C₁₃H₁₇NOS (P1̄, no. 2) was studied in r2SCAN+rVV10, where its density-of-states mass of conduction electrons equals 5.4 mₑ, its effective density of states in the conduction band at 300 K equals 3.1e+20 cm^-3, its energy separation between the two lowest conduction bands equals 0.00 eV, its hole effective mass equals 8.3 mₑ, its DOS effective mass m*_DOS (holes) equals 6.2 mₑ and its effective valence band density of states (300 K) equals 3.8e+20 cm^-3.

Within r2SCAN+U, Co₂Fe₃V(PO₄)₆ (P1, no. 1) is found to have a density-of-states mass of conduction electrons of 22 mₑ, an effective density of states in the conduction band at 300 K of 2.6e+21 cm^-3, an energy separation to the next conduction band of the same spin of 0.13 eV, a ΔE from CBM to opposite-spin CBM of 0.00 eV, a hole effective mass of 10 mₑ and a DOS effective mass m*_DOS (holes) of 5.2 mₑ.

Within r2SCAN meta-GGA, SrAs₂O₆ (C2/c, no. 15) is found to have a density-of-states mass of conduction electrons of 0.48 mₑ, an effective density of states in the conduction band at 300 K of 8.4e+18 cm^-3, an energy separation between the two lowest conduction bands of 1.51 eV, a hole effective mass of 2.2 mₑ, a DOS effective mass m*_DOS (holes) of 3.6 mₑ and an effective valence band density of states (300 K) of 1.7e+20 cm^-3.

K₂NaCuF₆ (Fm3̄m, no. 225) was studied in r2SCAN meta-GGA, where its density-of-states mass of conduction electrons equals 5.5 mₑ, its effective density of states in the conduction band at 300 K equals 3.3e+20 cm^-3, its energy separation to the next conduction band of the same spin equals 0.07 eV, its hole effective mass equals 13 mₑ, its DOS effective mass m*_DOS (holes) equals 14 mₑ and its effective valence band density of states (300 K) equals 1.3e+21 cm^-3.

Within r2SCAN meta-GGA, KTl2In3F12 (R-3m) is found to have a density-of-states mass of conduction electrons of 0.69 mₑ, an effective density of states in the conduction band at 300 K of 1.4e+19 cm^-3, an energy separation between the two lowest conduction bands of 1.69 eV, a hole effective mass of 19 mₑ, a DOS effective mass m*_DOS (holes) of 21 mₑ and an effective valence band density of states (300 K) of 2.4e+21 cm^-3.

Al2PuCmO6 (Cm) was studied in r2SCAN meta-GGA, where its density-of-states mass of conduction electrons equals 6.2 mₑ, its effective density of states in the conduction band at 300 K equals 3.9e+20 cm^-3, its energy separation to the next conduction band of the same spin equals 0.01 eV, its ΔE from CBM to opposite-spin CBM equals 1.16 eV, its hole effective mass equals 5.3 mₑ and its DOS effective mass m*_DOS (holes) equals 3.7 mₑ.

Fe₅O₂F₈ (P2₁/c, no. 14) was studied in r2SCAN+U, where its density-of-states mass of conduction electrons equals 14 mₑ, its effective density of states in the conduction band at 300 K equals 1.4e+21 cm^-3, its energy separation to the next conduction band of the same spin equals 0.00 eV, its ΔE from CBM to opposite-spin CBM equals 1.88 eV, its hole effective mass equals 40 mₑ and its DOS effective mass m*_DOS (holes) equals 14 mₑ.

Tl₄PuSe₄ (C2/m, no. 12) was studied in r2SCAN+rVV10, where its density-of-states mass of conduction electrons equals 5.6 mₑ, its effective density of states in the conduction band at 300 K equals 3.3e+20 cm^-3, its energy separation to the next conduction band of the same spin equals 0.04 eV, its ΔE from CBM to opposite-spin CBM equals 1.21 eV, its hole effective mass equals 0.92 mₑ and its DOS effective mass m*_DOS (holes) equals 0.68 mₑ.

Within r2SCAN+U+rVV10, KMnBr₄ (P1̄, no. 2) is found to have a density-of-states mass of conduction electrons of 4.7 mₑ, an effective density of states in the conduction band at 300 K of 2.5e+20 cm^-3, an energy separation to the next conduction band of the same spin of 2.85 eV, a hole effective mass of 3.5 mₑ, a DOS effective mass m*_DOS (holes) of 5.2 mₑ and an effective valence band density of states (300 K) of 2.9e+20 cm^-3.

K₂Fe(HPO₄)(H₂PO₄)F₂ (P2₁, no. 4) was studied in r2SCAN+U, where its density-of-states mass of conduction electrons equals 19 mₑ, its effective density of states in the conduction band at 300 K equals 2.1e+21 cm^-3, its energy separation to the next conduction band of the same spin equals 0.00 eV, its ΔE from CBM to opposite-spin CBM equals 3.01 eV, its hole effective mass equals 6.0 mₑ and its DOS effective mass m*_DOS (holes) equals 3.3 mₑ.

Within r2SCAN+U, Ca₂Cr₃O₈ (P1̄, no. 2) is found to have a density-of-states mass of conduction electrons of 2.4 mₑ, an effective density of states in the conduction band at 300 K of 9.1e+19 cm^-3, an energy separation to the next conduction band of the same spin of 0.35 eV, a ΔE from CBM to opposite-spin CBM of 1.82 eV, a hole effective mass of 3.6 mₑ and a DOS effective mass m*_DOS (holes) of 4.8 mₑ.

C₁₀H₁₅N₃O₄ (Pc, no. 7) was studied in r2SCAN+rVV10, where its density-of-states mass of conduction electrons equals 5.1 mₑ, its effective density of states in the conduction band at 300 K equals 2.9e+20 cm^-3, its energy separation between the two lowest conduction bands equals 0.04 eV, its hole effective mass equals 4.6 mₑ, its DOS effective mass m*_DOS (holes) equals 4.4 mₑ and its effective valence band density of states (300 K) equals 2.3e+20 cm^-3.